Simulation summary

interstitial N₂ molecule in a-InZnO with In:Zn = 1:3, at a site beside a void where it rests at charge 0 as an N2 molecule, with N bonded to Zn at 2.06 Å, and N bonded to Zn at 2.46 Å, Fermi level at the conduction band minimum, against N2 gas by HSE06 (relaxed in HSE06) (remark: a learned potential made the glass; not checked against measurements; without dispersion; one site in one model) => defect formation energy E^f[X^q] for q = 0 1.89 eV
CH₃CHOH on the (111) surface of iridium by r2SCAN+rVV10//rev-vdW-DF2 (remark: the same calculation in rev-vdW-DF2 missed its lab check) => formation energy w.r.t. CH₄(g) + H₂O(g) + H₂(g) 1.11 eV